Computed values

* CoBO$_3$ [R-3c, no. 167], point defect N$_\text{O}$, in equilibrium with the phases into which the crystal would decompose: r2SCAN with HSE06 band edges formation energy with Fermi level in mid gap 3.74 eV